| Compound | System | Method | Remark | Nuclear quadrupole coupling constant C_Q of ¹⁷O [MHz] |
|---|---|---|---|---|
| InGaZnO$_{4}$ (amorphous, low density, 5.24 g/cm³) | O atom (bonded to 1 Ga and 3 Zn at 1.90 to 2.04 Å), pristine, quenched model 7 | HSE06 on r2SCAN geometries | such values missed their lab check; a learned potential made the glass | -1.45 |